[r²SCAN] V5Ru2Fe (I4/mmm), -2% uniaxial strain along [001]: volume per atom = 13 Å³/atom
[r2SCAN+rVV10] SnSi4C3Ge2 (Imm2), +1% (100) biaxial strain: volume per atom = 16 Å³/atom
[r²SCAN] BSb (P4_2/mnm): volume per atom = 19 Å³/atom
[PET-OMat-S (machine-learned potential)] Al3As2Sb (P-3m1): volume per atom = 20 Å³/atom
[r²SCAN] MnB2GeO6 (R-3), opposite spins on successive (10-10) layers: volume per atom = 9 Å³/atom
[PET-OMAD-S (machine-learned potential)] Ti6CuRhPt4 (Fmmm): volume per atom = 15 Å³/atom
[GGA-PBEsol] Al7Mn3 (P3m1): volume per atom = 14 Å³/atom
[HSE] Sr2RuAlO6 (Fm-3m), +1% (001) biaxial strain (remark: not the ground state): volume per atom = 11 Å³/atom
[r2SCAN+D4] ordered ZnTe0.4S0.2Se0.4 (P1), ordered P1 structure with 67% unlike-atom pairs: volume per atom = 24 Å³/atom
[LDA] Zr2FeIr (P4/mmm), ferromagnetic alignment: volume per atom = 16 Å³/atom
[SCAN+rVV10] PbSb3 (R-3m): volume per atom = 30 Å³/atom
[r²SCAN] GdOH (R-3m), +3% (0001) biaxial strain: volume per atom = 14 Å³/atom